DFT results

DD-RSH-CAM with spin-orbit coupling run on NaSr₆O₆F (R3̄, #148) finished: calculated band gap = 6.82 eV